With MACE-MPA-0 (machine-learned potential), we obtain for a B atom occupying a C lattice site in C1 In1 Mg1 Zr1 in P-6m2 (1-in-8 replacement) a substitutional energy of 0.86 eV.

Calculations on Pb substituting for Al in Ga2AlN3 in Cmc21 (1 in 4) with PBE+D3(BJ) (remark: doubtful: it includes the strain energy of another functional's geometry) yield a substitutional energy of 6.55 eV.

With LDA, we obtain for a P atom occupying a N lattice site in Mo1 N1 in P63/mmc (1-in-16 replacement) (remark: doubtful: it includes the strain energy of another functional's geometry) a substitutional energy of 2.50 eV.

Calculations on a Pb atom occupying a Ga lattice site in ordered In0.75Ga0.25As in R3m (1-in-4 replacement) with GGA-PBEsol yield a substitutional energy of 1.02 eV.

Calculations on substitutional Sb in cubic diamond (C) (1-in-54 replacement) with LDA (remark: doubtful: it includes the strain energy of another functional's geometry) yield a substitutional energy of 16.60 eV.

Calculations on a Sb atom occupying a Se lattice site in ordered PbS0.5Se0.5 in R-3m (1-in-7 replacement) with GGA-PBE (remark: doubtful) yield a substitutional energy of 1.77 eV.

Calculations on a Zn atom occupying an Al lattice site (site 2 of 4) in ordered AlAs0.875Sb0.125 in C2 (1-in-16 replacement) with PBEsol+D3(BJ) (remark: doubtful: it includes the strain energy of another functional's geometry) yield a substitutional energy of 1.10 eV.

Calculations on a Ga atom occupying a Mo lattice site in Mo1 S4 Ta1 in P-6m2 (1-in-4 replacement) with SevenNet-l3i5 (machine-learned potential) (remark: doubtful: it includes the strain energy of another functional's geometry) yield a substitutional energy of 2.83 eV.

Calculations on a Co atom occupying a Ni lattice site (next to 4 Ga and 8 Ni) in Ga1 Ni6 Si1 in P4/mmm (1-in-24 replacement) with GGA-PBEsol yield a substitutional energy of 0.45 eV.

Calculations on an Au atom occupying a Ru lattice site in P1 Ru1 Zr1 in P31m (1-in-9 replacement) with GGA-PBE yield a substitutional energy of 1.40 eV.

With r²SCAN, we obtain for Pt substituting for Ni in CaNiZnP2 in I-4m2 (1 in 5) (remark: doubtful: it includes the strain energy of another functional's geometry) a substitutional energy of -0.21 eV.

With LDA, we obtain for a S atom occupying a P lattice site in As1 Ga1 In1 P1 in R3m (1-in-7 replacement) (remark: doubtful) a substitutional energy of -0.10 eV.